DFT results

Within RPBE, NbP [Fm-3m] (remark: doubtful: it includes the strain energy of another functional's geometry) is found to have a structural energy difference relative to the I41md form of 393.4 meV/atom.